formula & space group & functional & result \\
\hline
Zr₂CO₂ & P2₁/m, #11 & r²SCAN+rVV10 & decomposition energy (negative if stable) 72 meV/atom; E_coh per atom 7.70 eV per atom; electronic density of states at the Fermi level N(EF) 0.04 per eV per atom \\
Mn₆Co₅LiSi₁₂N₂₄ & P1, #1 & r²SCAN & decomposition energy (negative if stable) 42 meV/atom; electronic density of states at the Fermi level N(EF) 0.25 per eV per atom \\
RuNi₂Mg₂Li₃O₈ & Fmm2, #42 & r²SCAN+U & decomposition energy (negative if stable) 22 meV/atom \\
KBa2RuNb2O9 & P2/m & r²SCAN & decomposition energy (negative if stable) 24 meV/atom; electronic density of states at the Fermi level N(EF) 0.10 per eV per atom \\